{"formula": "InSbSe", "sg": "C2/m", "xc": "r2SCAN+rVV10", "volume [A^3/atom]": 28.4}
{"formula": "Bi2Ga4O9", "sg": "Pbam", "xc": "a search for hops corrected in HSE06 (with a learned potential, which alone relaxed some or all structures)", "remark": "here with no correction for the supercell's size", "copper interstitial migration energy along the most favorable pathway (HSE06) [eV]": 0.937}
{"formula": "GaAlAsP", "sg": "I212121", "case": "(012) surface", "xc": "r2SCAN+rVV10", "ionization potential [eV]": 5.60}
{"formula": "CuBe35Se36", "sg": "Cm", "xc": "r2SCAN", "bulk modulus B0 [GPa]": 61}
{"formula": "Ta2CoB2", "sg": "Immm", "xc": "r2SCAN", "site magnetic moment (max.) [Bohr magnetons]": 0.66, "saturation magnetic polarisation Js [T]": 0.00, "absolute value of the spin polarization at EF [%]": 0.00, "ferromagnetic stabilization energy relative to the lowest competing magnetic order [meV per magnetic atom]": -12}
{"formula": "Ca24Ti3GeO32", "sg": "Pm-3m", "xc": "r2SCANh", "net spin moment [μ_B/atom]": 0.00}
{"formula": "glaserite-type K3Na(SeO4)2", "sg": "P-3m1", "xc": "r2SCAN+rVV10", "net spin moment [μ_B/atom]": 0.00}
{"formula": "NaFe47Ge16", "sg": "I4/mmm", "xc": "r2SCAN", "net spin moment [μ_B/atom]": 1.92}
{"formula": "La35YMo6O72", "sg": "P1", "xc": "r2SCAN", "crystallographic density Dx [g/cm^3]": 6.11, "ΔE vs. competing phases [meV per atom]": 10, "E_coh [eV/atom]": 6.77}
{"formula": "1T-TiS2", "case": "Al interstitial", "xc": "a hydrogen-like model (on r2SCAN+rVV10's band mass)", "remark": "a hydrogen-like estimate", "donor level below the CBM [eV]": 0.00, "distance of the deepest charge transition level from the closer band edge [eV]": 0.02}
{"formula": "Bi3O2Se3", "sg": "I4/mmm", "xc": "HSE06 with spin-orbit coupling", "Eg,dir − Eg (HSE06+SOC) [eV]": 0.00, "HSE06 band gap reduction due to spin-orbit coupling [eV]": 0.51}
{"formula": "Sr4Hf3O10", "sg": "I4/mmm", "xc": "HSE06", "computed min. direct gap [eV]": 5.53}
{"formula": "Cs3As2Br9", "sg": "P-3m1", "xc": "r2SCAN+rVV10", "E_f [eV/atom]": -1.24}
{"formula": "PbZrO3", "sg": "I4/m", "xc": "HSE06", "E_f [eV/atom]": -2.50}
{"formula": "ecandrewsite (ZnTiO3)", "case": "(0001) face, slab: large", "xc": "the study of adsorption in HSE06+D4 (starting from r2SCAN's structures)", "E_ads of H2O (HSE06+D4) [eV]": -0.81, "E_ads of NH3 (HSE06+D4) [eV]": -1.10, "HSE06+D4 adsorption energy difference (H2O minus NH3) [eV]": 0.29}
{"formula": "HfMoO4", "sg": "C2/m", "xc": "r2SCAN", "crystallographic density Dx [g/cm^3]": 8.18, "ΔE vs. competing phases [meV per atom]": 121, "E_coh [eV/atom]": 6.73}
{"formula": "Sr3Ag2Sn3 (010) surface", "sg": "Cmcm", "xc": "r2SCAN+rVV10", "electron work function [eV]": 2.88}
{"formula": "Mn3Pd5 (221) surface", "sg": "Cmmm", "xc": "r2SCAN", "surface energy per unit area [J m⁻²]": 1.56}
{"formula": "BaErAl3SiO3N4", "sg": "P63mc", "xc": "the study of doping limits (r2SCAN+rVV10, against HSE06's band edges)", "CBM energy minus n-type Fermi-level pinning energy [eV]": 1.10, "p-type doping limit relative to the valence band maximum [eV]": 1.35}
{"formula": "YAlC", "sg": "Cmcm", "case": "(101) surface", "xc": "r2SCAN", "surface energy per unit area [J m⁻²]": 0.97}
{"formula": "Ti2VMo2", "sg": "R-3m", "xc": "r2SCAN", "E_f [eV/atom]": -0.07}
{"formula": "Zr6AlN", "sg": "R-3", "xc": "r2SCAN", "shear modulus [GPa]": 44, "Young's modulus of elasticity [GPa]": 118}
{"formula": "CS2", "sg": "Cmce", "xc": "r2SCAN+rVV10", "E_f [eV/atom]": 0.31}
{"formula": "Ca5Pb3", "sg": "P63/mcm", "xc": "r2SCAN", "lowest antisite pair formation energy [eV]": 1.37}
{"formula": "Y5Pb4 (010) surface", "sg": "Cmce", "xc": "r2SCAN", "surface energy per unit area [J m⁻²]": 1.02}
{"formula": "RuNbO4", "sg": "Cmmm", "xc": "r2SCAN", "remark": "the magnetic order is undecided", "net spin moment [μ_B/atom]": 0.20}
{"formula": "CsGdHgTe3", "sg": "Cmcm", "case": "(100) surface, atoms: as cut, against: InP", "xc": "HSE06, as a correction to r2SCAN+rVV10", "remark": "a learned potential puts a cut that couldn't be used 0.06 J/m² lower", "ionisation energy calculated with HSE06 [eV]": 4.58, "electron affinity (EA) from the HSE06 hybrid functional [eV]": 2.84}
{"formula": "LaNb(PO4)2(SO4)", "sg": "Cc", "xc": "r2SCAN+rVV10", "crystallographic density Dx [g/cm^3]": 3.23, "ΔE vs. competing phases [meV per atom]": 77, "E_coh [eV/atom]": 5.80}
{"formula": "CuCd8Sb15", "sg": "P1", "xc": "r2SCAN+rVV10", "volume [A^3/atom]": 30.7}
{"formula": "defect chalcopyrite ZnAl2Se4", "xc": "r2SCANh", "E_f [eV/atom]": -1.03}
{"formula": "BaPt2Al", "sg": "Pmmn", "xc": "r2SCAN", "shear modulus [GPa]": 25, "Young's modulus of elasticity [GPa]": 67}
{"formula": "K3AsSe3 (210) surface", "sg": "P213", "xc": "r2SCAN", "surface energy per unit area [J m⁻²]": 0.26}